DFT results

Calculations on ScGeSb (P4/nmm) with DFT (r2SCAN) yield an energy of formation of -0.54 eV/atom. Calculations on MgUHf22O24N16 (Pm, #6) (gap: own, wavelength: 589, thickness: 500) with DFT (r2SCAN) yield a calculated height of the onset of absorption above the band gap of 0.44 eV, a calculated Kane energy of the transition across the least direct gap of 0.00 eV, a refractive index at 589 nm of 2.28 and a birefringence at 589 nm of 0.188.